r2SCAN gives Ti5NbAl6 (Immm) a lattice parameter a of 3.968 Å, a b lattice parameter of 8.173 Å, a unit-cell parameter c of 11.94 Å, a crystal density of 4.237 g/cm3, a mean nearest-neighbor separation of 2.807 Å and a shortest interatomic contact of 2.798 Å. r2SCAN gives substitutional As on the P site (AsP) in Ni8In2P (P4/mmm) (1/4 substitution) a lattice parameter a of 3.679 Å, a unit-cell parameter c of 10.09 Å, an average nearest-neighbor distance at the 8-coordinate dopant site of 2.303 Å and a ΔV/V (per-atom volumes) of 0.879 %. r2SCAN predicts that substitutional B on the Ge site (BGe) (4-fold site) in titanite-type CaGe2O5 (C2/c) (1/8 substitution) has a lattice parameter a of 6.473 Å, a b lattice parameter of 8.659 Å, a unit-cell parameter c of 6.859 Å, an average nearest-neighbor distance at the 4-coordinate dopant site of 1.513 Å and a ΔV/V (per-atom volumes) of -3.161 %. r2SCAN predicts that HfTa2C2 (Immm) has a lattice parameter a of 3.212 Å, a b lattice parameter of 4.336 Å, a unit-cell parameter c of 9.825 Å, a crystal density of 13.70 g/cm3, a mean nearest-neighbor separation of 2.198 Å and a shortest interatomic contact of 2.174 Å. r2SCAN predicts that La2Pd4Ge3Si (P-4m2) has a lattice parameter a of 4.365 Å and a unit-cell parameter c of 10.07 Å. r2SCAN gives substitutional S on the Bi site (SBi) (8-fold site) in RuBi2O6 (C2/m) (1/8 substitution) a lattice parameter a of 16.17 Å, a b lattice parameter of 3.753 Å, a unit-cell parameter c of 8.279 Å, an average nearest-neighbor distance at the 8-coordinate dopant site of 2.585 Å and a ΔV/V (per-atom volumes) of 3.936 %. r2SCAN predicts that Bi substituting for Te in Cu2NiZnTe4 (I-42m) (1 in 16) has a lattice parameter a of 5.896 Å, a unit-cell parameter c of 11.69 Å, an average nearest-neighbor distance at the 4-coordinate dopant site of 2.682 Å and a ΔV/V (per-atom volumes) of 0.480 %. PBEsol gives a thin film exposing the (100) face of BaFeSi3 (thickness t ≈ 8 Å (ordered-cell indices)) a lattice parameter a of 4.242 Å, a b lattice parameter of 9.919 Å, a mean nearest-neighbor separation of 2.492 Å and a separation of the outermost nuclei along the surface normal of 6.910 Å. r2SCAN predicts that substitutional S on the Cl site (SCl) (site 1 of 4) in β-copper(I) tetrachloroaluminate (1/16 substitution) has a lattice parameter a of 12.86 Å, a b lattice parameter of 7.656 Å, a unit-cell parameter c of 6.068 Å, an average nearest-neighbor distance at the 2-coordinate dopant site of 2.155 Å and a ΔV/V (per-atom volumes) of 1.013 %. r2SCAN+D3(BJ) predicts that substitutional Pb on the As site (PbAs) (3-fold site) in As3Se2 (R-3m) (1/21 substitution) has a lattice parameter a of 3.793 Å, a unit-cell parameter c of 28.00 Å, an average nearest-neighbor distance at the 3-coordinate dopant site of 2.811 Å and a ΔV/V (per-atom volumes) of 3.668 %. r2SCAN gives P substituting for As (site 2 of 3) in Al7As3Sb4 (R3m) (1 in 12) a lattice parameter a of 4.214 Å, a unit-cell parameter c of 72.31 Å, an average nearest-neighbor distance at the 4-coordinate dopant site of 2.467 Å and a ΔV/V (per-atom volumes) of -0.367 %. r2SCAN predicts that Ca2RhAl3 (R-3m) has a lattice parameter a of 5.508 Å and a unit-cell parameter c of 13.41 Å.